DFT results

* tetragonal Co2In2Ir2MnTi (P-4m2, No. 115): r²SCAN ⟨ε_2^inter⟩ (800–2500 nm) 20
* IrPtB (Fdd2): r²SCAN ⟨ε_2^inter⟩ (800–2500 nm) 51
* tetragonal NbPt2Ru (P4/mmm, No. 123): r²SCAN ⟨ε_2^inter⟩ (800–2500 nm) 41
* orthorhombic GePd2Sr (Pnma, No. 62): r²SCAN ⟨ε_2^inter⟩ (800–2500 nm) 24
* Au5Zn2Al2 (C2/m): r²SCAN ⟨ε_2^inter⟩ (800–2500 nm) 52
* tetragonal MoRu5Sc4 (P4/mmm, No. 123): r²SCAN ⟨ε_2^inter⟩ (800–2500 nm) 31
* Sc3RuC4 (Immm): r²SCAN ⟨ε_2^inter⟩ (800–2500 nm) 14
* tetragonal AlPd6Sn (P4/mmm, No. 123): r²SCAN ⟨ε_2^inter⟩ (800–2500 nm) 34
* HfTiPd4Zn2 (P4/mmm): r²SCAN ⟨ε_2^inter⟩ (800–2500 nm) 34
* monoclinic AsSc3Te2 (C2/m, No. 12): r²SCAN ⟨ε_2^inter⟩ (800–2500 nm) 12
* orthorhombic Ga2Sc (Imma, No. 74): r²SCAN ⟨ε_2^inter⟩ (800–2500 nm) 31
* tetragonal Au5GaMg (P4/mmm, No. 123): r²SCAN ⟨ε_2^inter⟩ (800–2500 nm) 27
* orthorhombic B10La2Ru (Pbam, No. 55): r²SCAN ⟨ε_2^inter⟩ (800–2500 nm) 11
* tetragonal GeRu2Ta (I4/mmm, No. 139): r²SCAN ⟨ε_2^inter⟩ (800–2500 nm) 6.1
* tetragonal AsCoTa4 (P4/mcc, No. 124): r²SCAN ⟨ε_2^inter⟩ (800–2500 nm) 40
* monoclinic Hf4MoZr (C2/m, No. 12): r²SCAN ⟨ε_2^inter⟩ (800–2500 nm) 42
* tetragonal Ag4Au4In (I4/mmm, No. 139): r²SCAN ⟨ε_2^inter⟩ (800–2500 nm) 35
* monoclinic Al7Ti2Zn2 (C2/m, No. 12): r²SCAN ⟨ε_2^inter⟩ (800–2500 nm) 39
* YMgGe (I4/mmm): r²SCAN ⟨ε_2^inter⟩ (800–2500 nm) 21
* orthorhombic Pt2Rh3V (Cmmm, No. 65): r²SCAN ⟨ε_2^inter⟩ (800–2500 nm) 90
* orthorhombic La2Rh (Pnma, No. 62): r²SCAN ⟨ε_2^inter⟩ (800–2500 nm) 34
* tetragonal AuPd6Sc (P4/mmm, No. 123): r²SCAN ⟨ε_2^inter⟩ (800–2500 nm) 38
* monoclinic BaGaNi (P2_1/c, No. 14): r²SCAN ⟨ε_2^inter⟩ (800–2500 nm) 27
* orthorhombic MoScW (Imma, No. 74): r²SCAN ⟨ε_2^inter⟩ (800–2500 nm) 45